{"compound": "orthorhombic Sr3GeO(010) with a cubic MnS(100) overlayer", "method": "r2SCAN+rVV10", "shortest interfacial contact distance [Å]": 1.94, "potential step due to the interface dipole [eV]": 1.28}
{"compound": "Ga0.7Sc0.3O1.29N0.14 on a Si substrate", "method": "r2SCAN meta-GGA", "remark": "a learned potential made the glass; this method failed its lab check", "gate dielectric density [g/cc]": 4.632, "ε_∞ of the gate dielectric": 3.853}
{"compound": "amorphous Si0.7Zn0.3O1.7 on 4H-SiC", "method": "r2SCAN meta-GGA", "remark": "a learned potential made the glass", "gate dielectric density [g/cc]": 2.815, "ε_∞ of the gate dielectric": 2.365}
{"compound": "Mo2C(110) (ζ-Fe2N structure) covered by Co(0001)", "method": "r2SCAN+rVV10", "remark": "this method failed its lab check", "interfacial cleavage energy [J/m^2]": 3.87, "interfacial work of adhesion (bounded above by 2γ of the metal) [J/m^2]": 3.87, "contact angle [°]": 59}
{"compound": "ZnF2(110) (rutile structure) covered by TiAl(101)", "method": "r2SCAN+rVV10 with HSE06 band edges", "n-type SBH [eV]": 1.30}
{"compound": "Pt2Ga3 on 3C-SiC(001)", "method": "r2SCAN meta-GGA", "interfacial energy σ [J/m^2]": 0.69}
{"compound": "cubic PbSe(110) with a monoclinic Ga2Se3(010) overlayer", "method": "r2SCAN+rVV10", "work of separation (WoS) [J/m^2]": 0.63, "shortest interfacial contact distance [Å]": 2.42, "potential step due to the interface dipole [eV]": 0.92}
{"compound": "Si→Sb substitution at the NiSi(001)/Si(001) junction interface", "system": "1.12×10¹⁴ per cm²", "method": "HSE06 hybrid DFT", "remark": "a lone dopant may differ; an idealized interface; the same calculation in r2SCAN failed its lab check", "ΔSBH for electrons (doped − undoped) [eV]": -0.22}